Formula & Space group & Case & observed & Method & Remark & Result \\
\hline
MnNi$_3$Ga$_2$ & P-3m1, trigonal & +0.75% isotropic strain within the (0001) plane & - & r²SCAN+rVV10 & - & volume 12.0 Å³/atom \\
Ca$_3$Ga$_3$Ge$_2$SbO$_{14}$ & P321, trigonal & - & - & MACE-MPA-0 (machine-learned potential) & - & shear modulus (Hill average) 30.90 GPa; Young's modulus (Hill average) 83.54 GPa; elastic constant C11 128.2 GPa; elastic constant C12 72.01 GPa; elastic constant C13 64.72 GPa; elastic constant C33 196.8 GPa \\
MgHg5Se4Te2 & P3m1 & on the lattice of MgCd5Se4Te2 & - & PBEsol+D3 & - & calculated band gap 0.00 eV \\
In$_3$Li & Pm-3m, cubic & cell parameters taken from In$_3$Ga & - & HISS+SOC & doubtful: differences from other cells or methods may come from unequal k-meshes, smearings or other settings & density of states within about 0.2 eV of the Fermi level 0.440 states/eV per atom; mean Fermi velocity 10.55 10⁵ m/s \\
Cd$_4$HgS$_4$Se & R3m, rhombohedral & - & - & WC & - & hole mass (harmonic mean over directions) 0.217 m_e \\
SrCuAs & P6$_3$/mmc, hexagonal & - & - & LDA & - & volume 21.0 Å³/atom \\
Pt5Sn & C2/m & - & - & HSE06 & - & bulk modulus 238 GPa \\
Ta$_2$AlB & P6$_3$/mmc, hexagonal & - & - & r²SCAN & - & density 11.05 g/cm³; mean distance to the nearest neighbour 2.381 Å; lattice constant a 3.161 Å; lattice constant c 13.88 Å; mean distance from the Al site to its 12 nearest neighbours 3.013 Å \\
TiZrGe & I4/mmm, tetragonal & cell parameters taken from TiVGe & - & r²SCAN & - & calculated band gap 0.00 eV \\
AgSbF$_4$ & P4/mmm, tetragonal & - & - & RPA@r²SCAN & - & formation energy -1.82 eV/atom \\
La$_4$PSbBi$_2$ & P2/m, monoclinic & - & - & PET-MAD-S 1.6 (machine-learned potential) & - & formation energy -1.44 eV/atom \\
bcc calcium metal & - & - & density 1.52 g/cm³ (bcc, 753 K), a = 4.48 Å (β, bcc, high-temperature phase) & r²SCAN & - & density 1.532 g/cm³; mean distance to the nearest neighbour 3.836 Å; lattice constant a 4.430 Å; shortest distance from Ca to another atom 3.836 Å \\